DFT results

When TmCuSe2 (thulium copper selenide) (space group P3m1) is calculated with r²SCAN+rVV10, the E_form is -1.41 eV/atom.

When Cr3B2 (chromium boride) (space group P4/mbm) is calculated with DFT (r2SCAN), the atomic volume is 8.9 Å^3/atom.

We ran DFT-PBEsol on 2H-CuAlO2 (space group P63/mmc) and found that its magnetization M is 0.00 Bohr magnetons per atom.

We ran DFT (r2SCAN) on Th2Ru12P7 (thorium ruthenium phosphide) (space group P-6) and found that its atomic volume is 14.5 Å^3/atom.

We ran HSE06 with spin-orbit coupling where it matters, averaged at 300 K, over all directions on Te17Se12 (space group P1) and found that its average effective mass of holes with the HSE06 hybrid functional is 0.93 m_0.

We ran the study of adsorption in HSE06+D4 (starting from r²SCAN+rVV10's structures) on the (001) surface of chalcopyrite ZnSnAs2 (space group I-42d) and found that its HSE06+D4 adsorption energy of oxygen is 0.96 eV, its HSE06+D4 adsorption energy of sulfur is -0.40 eV and its E_ads(O) − E_ads(S) (HSE06+D4) is 1.364 eV.

When GaS2 (gallium sulfide) (space group P-1) is calculated with r²SCAN+rVV10, the rigidity modulus is 16 GPa and the modulus of elasticity is 39 GPa.

We ran DFT (r2SCAN) on the (001) B3Mn8Si2 surface (space group Pmmn) and found that its work function φ is 4.86 eV.

We ran RPA, on RPBE's structures on the (10-10) face of Zr3Pd3Al2 intermetallic (space group P63/mcm) and found that its adsorption energy ΔE_ads of H at the random-phase approximation (RPA) level is -0.56 eV, its CO adsorption energy (RPA) is -1.46 eV and its ΔE_H* − ΔE_CO* at the RPA level is 0.91 eV.

We ran hybrid DFT (HSE06) on BiGaS3 (bismuth gallium sulfide) (space group Ama2) and found that its calculated smallest valence-to-conduction band separation at the same k-point is 2.51 eV.

We ran hybrid DFT (HSE06) on Zn2Ga2O5 (space group R3m) and found that its calculated smallest valence-to-conduction band separation at the same k-point is 2.98 eV and its calculated band-gap energy (incl. SOC) is 2.97 eV.

We ran r²SCAN+rVV10 on BeO (beryllium oxide) (space group P42/mnm) and found that its volumetric mass density is 2.92 g cm⁻³, its energy relative to competing phases is 18 meV/atom and its crystal binding energy relative to isolated atoms is 6.35 eV/atom. Experiment gives BeO (P42/mnm) a density of 2.69 g/cm³ (beta, tetragonal). Experiment gives BeO (P63mc) a cohesive energy of 283 kcal/mol, or 6.14 eV per atom (four-coordinate structure).

When Sc2HfO5 (scandium hafnium oxide) (space group Cmc21) is calculated with hybrid DFT (HSE06), the calculated smallest valence-to-conduction band separation at the same k-point is 6.58 eV and the calculated band-gap energy (incl. SOC) is 6.48 eV.

When MgCl4 (magnesium chloride) (space group R-3m) is calculated with r²SCAN+rVV10, the calculated band-gap energy is 2.29 eV.

We ran hybrid DFT (HSE06) on PbBi2S4 (lead bismuth sulfide) (space group Pnma) and found that its calculated smallest valence-to-conduction band separation at the same k-point is 1.64 eV and its calculated band-gap energy (incl. SOC) is 1.07 eV.

We ran DFT (r2SCAN) on the (111) face of GdPd3 intermetallic (space group Pm-3m) (remark: on (111), S next to Gd, H to Gd and Pd) and found that its DFT-r2SCAN reaction barrier for H2S dissociation from the adsorbed molecular precursor is 0.13 eV and its transition-state energy ETS for dissociative adsorption of H2S (r²SCAN) is -0.629 eV.